Compound; Space group; System; Theory; Remark; Result
WV₄Zr; F4̄3m; -; PET-OMat-S (machine-learned potential); without LO-TO splitting; top optical phonon 336 cm-1
AlW₂; I4/mcm; -; DFT-r2SCAN; -; "lattice constant a 6.062 Å; lattice constant c 4.984 Å; density 14.31 g/cm³; mean distance to the nearest neighbour 2.569 Å; mean distance from Al to its 10 nearest neighbours 2.584 Å"
IrCdKH₆; F4̄3m; -; N12; without LO-TO splitting; top optical phonon 2052 cm-1
Ga₂Pt₂LuSr; P3̄m1; -; AM05; -; volume 21 Å³/atom
AlAuBaGe₂; I4mm; -; MACE-MPA-0 (machine-learned potential); -; energy of formation -0.5 eV/atom
MoNbTa₂C₃; R3m; -; DFT-PBEsol; -; bulk modulus 297 GPa
CoMn₃; Pm3̄m; -; MEAM (force field); -; lowest optical phonon at the zone centre (negative if imaginary) 148.8 cm⁻¹
NbTa₃AsP₃; Cm; -; HSE03; -; computed band gap 0.0 eV
TlNi₂Pd; P4/mmm; -; DFT-r2SCAN; -; lowest optical phonon at the zone centre (negative if imaginary) 94.35 cm⁻¹
RbAlSbH; R3m; -; r²SCAN+D3(BJ); doubtful: it includes the strain energy of another functional's geometry; energy of formation -0.5 eV/atom
Ni4GaAl3; P4/mmm; -; PET-OMat-S (machine-learned potential); -; "elastic constant C44 108.8 GPa; Poisson's ratio (Hill average) 0.316; longitudinal speed of sound in a polycrystal 6.063 km/s; transverse speed of sound in a polycrystal 3.144 km/s; elastic Debye temperature 456.5 K"
AlZnRhIr; F4̄3m; -; DFT-PBEsol; -; "elastic constant C44 127.4 GPa; Drude plasma energy (mean over directions) 6.492 eV; resistivity times mean free path, ρλ (mean over directions) 10.90 10⁻¹⁶ Ω m²; Poisson's ratio (Hill average) 0.289; longitudinal speed of sound in a polycrystal 5.547 km/s; transverse speed of sound in a polycrystal 3.020 km/s"
Cd₅S₂Se₂Te; I4̄m2; -; DFT-r2SCAN; -; energy of formation -0.7 eV/atom
Cu₄LiNaK₂Se₄; C2/m; -; DFT-r2SCAN; doubtful: the cell and its end members may not have kept one structure; energy of mixing from KNaCu2Se2 and KLiCu2Se2 in the P-3m1 structure 9.857 meV/atom
ZnAgAu₂; P4mm; -; PET-MAD-S 1.6 (machine-learned potential); doubtful: it relaxed to a cell whose proportions differ from the given one's by over 8%; "shear modulus (Hill average) 20.48 GPa; Young's modulus (Hill average) 57.59 GPa; elastic constant C11 122.3 GPa; elastic constant C12 88.95 GPa; elastic constant C13 97.52 GPa; elastic constant C33 108.5 GPa"
TiHf₂SiC₄; P3m1; -; DFT-r2SCAN; -; mean electron mass 0.53 m_e
TiAu4; I4/m; -; DFT-PBEsol; -; volume 17 Å³/atom
InAgSc; Amm2; -; PET-OMat-S (machine-learned potential); -; volume 21 Å³/atom
Na₃As; Pm3̄m; -; DFT-PBEsol; -; Poisson's ratio (Hill average) 0.301
Zn₂IrMg; I4/mmm; -; DFT-r2SCAN; -; volume 14 Å³/atom
MgCdSeS; P1; -; DD-r²SCANH; -; computed band gap 3.1 eV
IrPt2; C2/m; -; DFT-HSE06; -; volume 15 Å³/atom
Te₂SeSO₈; Cm; (010) in-plane biaxial strain of +3%, no out-of-plane cell relaxation; DD-r²SCANH; -; computed band gap 5.2 eV
HfCu₂BaS₄; I222; under uniaxial strain of +2.4% in the [100] direction; evGW0@r²SCAN; -; computed band gap 2.3 eV